Computed values

wurtzite-type AlN with scandium on 25% of the cation sites, filling adjoining basal planes sequentially, σ = 0, Al$_{36}$Sc$_{12}$N$_{48}$ supercell by r²SCAN => static permittivity perpendicular to c (at fixed strain) 9.42, static permittivity along c (at fixed strain) 10.34
Li-Si co-doped wurtzite AlN with 2.08% Li and 4.17% Si on the cation sites, zero stress, one Al$_{45}$Si$_{2}$LiN$_{48}$ special quasirandom structure (SQS) by r2SCAN+rVV10 => static permittivity perpendicular to c (at fixed strain) 7.85, static permittivity along c (at fixed strain) 9.30